At the r²SCAN shifted to the HSE06 gap level, Nd4Ga2O9 (P21/c) (remark: 4f levels left out) shows an E_onset (direct absorption, α = 1/μm) of 5.23 eV, a theoretical absorption onset relative to the band gap of 0.05 eV, an E_onset (direct absorption, α = 10/μm) of 6.08 eV, a 589 nm absorption coefficient due to k-conserving transitions of 0.00 per μm and an ideal PCE at 0.5 μm absorber thickness (direct transitions only) of 0.0 %.
At the r²SCAN+U+rVV10 level, Cs2Mn3I8 (C2/m, monoclinic) shows a magnetic moment per atom of 0.0 Bohr magnetons per atom.
At the r²SCAN shifted to the HSE06 gap level, TmSeF (Pnma, orthorhombic) (remark: 4f levels left out) shows an E_onset (direct absorption, α = 1/μm) of 4.42 eV, a theoretical absorption onset relative to the band gap of 0.59 eV, an E_onset (direct absorption, α = 10/μm) of 4.54 eV, a 589 nm absorption coefficient due to k-conserving transitions of 0.00 per μm and an ideal PCE at 0.5 μm absorber thickness (direct transitions only) of 0.0 %.
At the r²SCAN level, HfTiFe (Imma) shows a second-order elastic constant C11 of 255 GPa, a second-order elastic constant C12 of 73.7 GPa, a second-order elastic constant C13 of 69.1 GPa, a second-order elastic constant C22 of 192 GPa, a second-order elastic constant C23 of 108 GPa and a second-order elastic constant C33 of 163 GPa.
At the r²SCAN level, Hf3Zr2Al (Cmmm, orthorhombic) shows a nearest-neighbour bond length d(Hf–Al) of 3.08 Å and a nearest-neighbour bond length d(Hf–Zr) of 3.08 Å.
According to r²SCAN+U, Ba2MgMo4O10(SeO3)4 (P1, triclinic) has an effective mass of electrons of 36.00 m0.
At the r²SCAN+U+rVV10 level, Mg3MnI8 (R-3m, rhombohedral) shows a Mn 3d PDOS per atom integrated over occupied states of 5.3, a centroid of the occupied Mn 3d PDOS (E_VBM = 0) of -3.81 eV, an I 5p PDOS per atom integrated over occupied states of 5.6 and a centroid of the occupied I 5p PDOS (E_VBM = 0) of -1.86 eV.
According to r²SCAN, SrRhGe2Si (I4mm, tetragonal) has a spectral width of the indefinite-permittivity range of 0.00 eV and a mean interband ε″ (800–2500 nm) of 47.